Computed values

InGaZnO4 (P2/m), Li on Zn's site next to a vacancy of O, Ga and Zn ordered in rows, charge 0, spin 1/2, on the O site with 3 In and 1 Zn at a mean 2.12 Å, about Cs symmetry, nucleus: In with 5 O at 2.13 to 2.19 Å, with the most spin / r2SCAN on HSE06 geometries (remark: this charge is never the stable one) / NQCC of ¹¹⁵In 161 MHz / net spin within the atom's Voronoi cell 0.162 electrons
c-diindium trioxide, complex of a N atom occupying an O lattice site and a N atom occupying an O lattice site, charge +3, spin 1/2, about C1 symmetry, nucleus: In with 5 O at 2.09 to 2.18 Å, 3.58 Å from the atom with the most spin / r2SCAN on HSE06 geometries / NQCC of ¹¹⁵In 301 MHz / net spin within the atom's Voronoi cell 0.004 electrons